Calculated properties

sodium antimony disulfide (space group Fd-3m, cubic)
functional: DFT-r2SCAN
density: 3.82 g/cm^3
decomposition energy (negative if stable): 66 meV/atom
cohesive energy of the solid: 3.12 eV/atom
experimental value: NaSbS2 (β, NaCl type, high-temperature modification, Fm-3m): density 3.54 g/cm³ (directly measured, not X-ray density)

ScMgRuH6 (space group F-43m, cubic)
functional: DFT-r2SCAN
atomic volume: 8.2 A^3/atom

lithium hydrogen sulfate (space group P2_1/c, monoclinic)
functional: r2SCAN+rVV10
atomic volume: 10.8 A^3/atom

Mn12F23 (space group P1)
functional: r2SCAN+U+rVV10
atomic volume: 12.9 A^3/atom

LiMn2AgAs2 (space group P4/nmm)
functional: DFT-r2SCAN
heat of formation: -0.47 eV/atom

UPdSn (space group P6_3/mmc, hexagonal)
functional: DFT-r2SCAN
atomic volume: 20.9 A^3/atom

iron(III) hydroxide (space group R3c, rhombohedral)
functional: r2SCAN+U+rVV10
heat of formation: -1.29 eV/atom
experimental value: Fe(OH)3 (phase not stated): formation enthalpy -823 kJ/mol (298 K, precipitate)

InTcO4 (space group I4_1/a, tetragonal)
functional: DD-r2SCANH with spin-orbit coupling
theoretical E_gap: 1.12 eV